Computed values

La12Ni23Rh36Ga (P-6m2)
functional: r²SCAN
magnetic moment per atom: 0.0 μ_B/atom

tetragonal Pd7Fe (I4/mmm)
functional: r²SCAN
largest local moment: 3.58 Bohr magnetons
magnetisation μ_0M: 0.57 T
unsigned degree of spin polarisation at E_F: 59 %
E(lowest non-FM order) − E(FM): 47 meV per magnetic atom

triclinic SnIn8Zn7P8S8 (P1)
functional: HSE06
theoretical band gap with SOC: 2.02 eV
ρ: 4.40 g/cm^3
ΔE vs. competing phases: 76 meV per atom

triclinic Sn8Tl7LiP8S32 (P1)
functional: HSEsol
theoretical electronic band gap: 2.2 eV

tetragonal In4Zr3Li (P4/mmm)
functional: r²SCAN+rVV10
ρ: 7.43 g/cm^3
ΔE vs. competing phases: 4 meV per atom
E_coh per atom: 4.20 eV atom⁻¹
DOS at E_F: 0.49 per eV per atom

tetragonal Au8CuAg7F32 (I422)
functional: PBE0
cell volume per atom: 15 Å³/atom

trigonal Ga2Ni2Ge (01-12) surface (P-3m1), NM calculation
functional: r²SCAN
work function: 4.8 eV

Cu8FeGa7O16 (P1)
functional: HSEsol
remark: the magnetic order is undecided
magnetic moment per atom: 0.2 μ_B/atom